Calculated properties

With HSE06, we obtain for GaAl2N2As (P3m1) (remark: doubtful: it includes the strain energy of another functional's geometry) a ΔE$_{f}$ of -0.70 eV per atom.

With BEEF-vdW, we obtain for ZrCdMg$_{2}$ (P4/mmm, #123) a ΔE$_{f}$ of -0.04 eV per atom.

With HSE06, we obtain for NiZrO$_{3}$ (R$\bar{3}$, #148) a ΔE$_{f}$ of -2.69 eV per atom.

Calculations on GeAs$_{2}$S$_{2}$Te$_{2}$ (Pmm2, #25) with PET-OMat-S (machine-learned potential) yield a ΔE$_{f}$ of 0.04 eV per atom.

Calculations on Hf$_{6}$SnBi$_{2}$ (P$\bar{6}$2c, #190) with HSE06 (remark: doubtful: it includes the strain energy of another functional's geometry) yield a ΔE$_{f}$ of -0.21 eV per atom.

Calculations on Pb$_{2}$MgSnSe$_{2}$S$_{2}$ (Pm, #6) with MS-B86bl (remark: doubtful: it includes the strain energy of another functional's geometry) yield a ΔE$_{f}$ of -0.59 eV per atom.

Calculations on Ta$_{3}$W$_{2}$Si$_{3}$ (Imm2, #44) with PET-OMat-S (machine-learned potential) yield a ΔE$_{f}$ of -0.03 eV per atom.

With PET-MAD-S 1.6 (machine-learned potential), we obtain for In$_{2}$Ga$_{3}$As$_{2}$Sb$_{3}$ (R3m, #160) a ΔE$_{f}$ of -0.27 eV per atom.

In the lab, LaC2 (I4/mmm) shows a formation enthalpy of -17 kcal/mol (298 K). Calculations on LaC$_{2}$ (Fm$\bar{3}$m, #225) with RPA@r²SCAN yield a ΔE$_{f}$ of 1.77 eV per atom.

Calculations on IrRu$_{6}$ (R$\bar{3}$m, #166) with PBEsol yield a ΔE$_{f}$ of 0.08 eV per atom.

Calculations on TaTi3Si2 (Fmm2) with PBEsol yield a ΔE$_{f}$ of -0.72 eV per atom.

Experimentally, TiZrO4 (Pbcn) has a formation enthalpy of -2024.1 kJ/mol, or -3.4964 eV/atom (298 K). With r²SCAN, we obtain for TiZrO4 (C2/m) a ΔE$_{f}$ of -3.52 eV per atom.

With r²SCAN, we obtain for Ba$_{3}$SeO$_{6}$ (R$\bar{3}$, #148) a ΔE$_{f}$ of -2.28 eV per atom.

Calculations on HfSTe (F$\bar{4}$3m, #216) with vdW-DF-cx yield a ΔE$_{f}$ of -1.31 eV per atom.

Calculations on Ni$_{2}$Cu$_{7}$ (Immm, #71) with r²SCAN yield a ΔE$_{f}$ of 0.02 eV per atom.

With PET-OMAD-S (machine-learned potential), we obtain for Sn$_{2}$Zn$_{3}$Se$_{2}$Te$_{3}$ (C2/m, #12) a ΔE$_{f}$ of -0.29 eV per atom.